DFT results

## β-Ga2O3 (C2/m), Ca-for-Ga substitution (CaGa), charge +1, spin 1, on the Ga site with 6 O at a mean 2.00 Å, about C1 symmetry, nucleus: Ga with 4 O at 1.81 to 1.88 Å, 4.99 Å from the atom with the most spin
r²SCAN on HSE06 geometries results
remark: the isotropic part lacks core polarization; in a test radical the isotropic part was over 25% off the all-electron value
A_iso(⁶⁹Ga): -29.4 MHz
dipolar hyperfine coupling T(⁶⁹Ga) (A∥ = A_iso + 2T): -0.44 MHz